Calculated properties

Calculations on GeORa3 (space group P6_3/mmc, No. 194) with r2SCAN+rVV10 yield a ρ of 7.68 g/cm3, a formation energy ΔE_cp relative to the most competing phases of 68 meV per atom and an atomization energy per atom of 3.66 eV per atom. With r2SCAN+U, we obtain for CaFeLaO4 (space group Cmc2_1, No. 36) a ρ of 5.40 g/cm3 and a formation energy ΔE_cp relative to the most competing phases of 59 meV per atom. Calculations on In2Ga2Te3 (space group R-3m) with rev-vdW-DF2 yield a ρ of 6.32 g/cm3, a formation energy ΔE_cp relative to the most competing phases of 51 meV per atom and a density of states at the Fermi level of 0.49 per eV per atom. Calculations on ErCoB2 (space group Pnma) with DFT (r2SCAN) yield a ρ of 9.26 g/cm3 and a formation energy ΔE_cp relative to the most competing phases of 58 meV per atom. With DFT (PBEsol), we obtain for Be12BC5 (space group P-3m1) a ρ of 2.41 g/cm3, a formation energy ΔE_cp relative to the most competing phases of 30 meV per atom and a density of states at the Fermi level of 0.06 per eV per atom. Calculations on Cr3Si-type Nb3Sb with DFT (PBEsol) yield a ρ of 9.26 g/cm3 and a density of states at the Fermi level of 0.39 per eV per atom. In experiments on it, the density is 8.83 g/cm³ (β-W). With optB86b-vdW, we obtain for ordered Ge0.75Si0.25S2 (space group P2_1/m, No. 11) a ρ of 3.09 g/cm3 and a formation energy ΔE_cp relative to the most competing phases of 26 meV per atom. Calculations on O10SnTa2Te (space group P1, No. 1) with DFT (r2SCAN) yield a ρ of 7.68 g/cm3, a formation energy ΔE_cp relative to the most competing phases of 32 meV per atom and an atomization energy per atom of 5.71 eV per atom. Calculations on Hf7ZrO16 (space group P-1) with DFT (r2SCAN) yield a ρ of 9.55 g/cm3, a formation energy ΔE_cp relative to the most competing phases of 0 meV per atom and an atomization energy per atom of 7.78 eV per atom. With DFT (r2SCAN), we obtain for LiMgN4WY (space group Pc, No. 7) a ρ of 5.42 g/cm3 and an atomization energy per atom of 5.49 eV per atom. With r2SCAN+rVV10, we obtain for GeSiF6 (space group C2/c) a ρ of 3.84 g/cm3, a formation energy ΔE_cp relative to the most competing phases of 13 meV per atom and an atomization energy per atom of 4.69 eV per atom. With DFT (r2SCAN), we obtain for CoS5Zn4 (space group I-4, No. 82) a ρ of 4.13 g/cm3, a formation energy ΔE_cp relative to the most competing phases of 13 meV per atom and an atomization energy per atom of 3.41 eV per atom. With DFT (r2SCAN), we obtain for Al4Ir2Li (space group R-3m, No. 166) a ρ of 7.96 g/cm3, a formation energy ΔE_cp relative to the most competing phases of 13 meV per atom and a density of states at the Fermi level of 0.41 per eV per atom. Calculations on ZnSiS3 (space group C2221) with r2SCAN+rVV10 yield a ρ of 3.06 g/cm3, a formation energy ΔE_cp relative to the most competing phases of 10 meV per atom and an atomization energy per atom of 3.96 eV per atom. Calculations on In2LiS4 (space group Fd-3m, No. 227) with DFT (r2SCAN) yield a ρ of 3.94 g/cm3, a formation energy ΔE_cp relative to the most competing phases of 160 meV per atom, an atomization energy per atom of 3.37 eV per atom and a density of states at the Fermi level of 0.56 per eV per atom. With DFT (r2SCAN), we obtain for Pd8Ge (space group I4/mmm) a ρ of 11.51 g/cm3, a formation energy ΔE_cp relative to the most competing phases of 42 meV per atom, an atomization energy per atom of 4.24 eV per atom and a density of states at the Fermi level of 1.16 per eV per atom. With DFT (r2SCAN), we obtain for Sc2Mg3Ga6Al9 (space group R-3m) a ρ of 4.00 g/cm3, a formation energy ΔE_cp relative to the most competing phases of 68 meV per atom, an atomization energy per atom of 3.32 eV per atom and a density of states at the Fermi level of 0.34 per eV per atom. Calculations on CdCs2Sn (space group P4_2/m, No. 84) with r2SCAN+rVV10 yield a ρ of 4.45 g/cm3, a formation energy ΔE_cp relative to the most competing phases of 56 meV per atom and an atomization energy per atom of 1.84 eV per atom. With DFT (r2SCAN), we obtain for Ta2O3F3 (space group R-3m) a ρ of 6.24 g/cm3, a formation energy ΔE_cp relative to the most competing phases of 26 meV per atom, an atomization energy per atom of 6.61 eV per atom and a density of states at the Fermi level of 0.30 per eV per atom. With DFT (r2SCAN), we obtain for cubic LiO2Rh a ρ of 6.18 g/cm3, a formation energy ΔE_cp relative to the most competing phases of 8 meV per atom and an atomization energy per atom of 4.59 eV per atom. With hybrid DFT (HSE06), we obtain for HfW2Be2C4 (space group R-3m) (no spin) a ρ of 12.03 g/cm3. With r2SCAN+D4, we obtain for ordered MgHfTe2I0.5Br1.5 (space group P3m1, No. 156) a ρ of 5.79 g/cm3, a formation energy ΔE_cp relative to the most competing phases of 16 meV per atom and a density of states at the Fermi level of 0.08 per eV per atom. Calculations on Mg2O12Pb2TlV3 (space group I4_1/acd, No. 142) with r2SCAN+U yield a ρ of 6.20 g/cm3 and a formation energy ΔE_cp relative to the most competing phases of 9 meV per atom. With DFT (r2SCAN), we obtain for PdU2S4 (space group Fdd2) a ρ of 7.82 g/cm3, a formation energy ΔE_cp relative to the most competing phases of -23 meV per atom and an atomization energy per atom of 5.43 eV per atom. Calculations on InLiMg6S8 (space group Fm-3m, No. 225) with DFT (r2SCAN) yield a ρ of 3.06 g/cm3, a formation energy ΔE_cp relative to the most competing phases of 15 meV per atom and an atomization energy per atom of 3.89 eV per atom. Calculations on AlAuTi (space group F-43m, No. 216) with DFT (r2SCAN) yield a ρ of 8.08 g/cm3 and an atomization energy per atom of 4.41 eV per atom. Calculations on NaSe4Y3 (space group I4/mmm, No. 139) with DFT (r2SCAN) yield a ρ of 5.22 g/cm3, a formation energy ΔE_cp relative to the most competing phases of 5 meV per atom, an atomization energy per atom of 4.95 eV per atom and a density of states at the Fermi level of 0.35 per eV per atom. With DFT (r2SCAN), we obtain for Ge3Zr5 (space group P6_3/mcm, No. 193) a ρ of 7.05 g/cm3, a formation energy ΔE_cp relative to the most competing phases of -13 meV per atom, an atomization energy per atom of 5.88 eV per atom and a density of states at the Fermi level of 0.42 per eV per atom. As measured, it has a density of 7.29 g/cm³ (Mn5Si3 type, x-ray density). Calculations on Bi2InPb2 (space group I4/mmm, No. 139) with DFT (r2SCAN) yield a ρ of 10.28 g/cm3, an atomization energy per atom of 2.43 eV per atom and a density of states at the Fermi level of 0.542 per eV per atom. With r2SCAN+rVV10, we obtain for AgRbSiTe3 (space group P2_13, No. 198) a ρ of 4.60 g/cm3, a formation energy ΔE_cp relative to the most competing phases of 88 meV per atom and an atomization energy per atom of 3.09 eV per atom. With DFT (r2SCAN), we obtain for Al3NbO20Ta2Ti4 (space group Pnc2, No. 30) a ρ of 5.70 g/cm3, a formation energy ΔE_cp relative to the most competing phases of 35 meV per atom and an atomization energy per atom of 6.82 eV per atom. Calculations on CrInN11OSn3Zn7 (space group Pm, No. 6) with DFT (r2SCAN) yield a ρ of 6.22 g/cm3, a formation energy ΔE_cp relative to the most competing phases of 24 meV per atom and an atomization energy per atom of 3.63 eV per atom.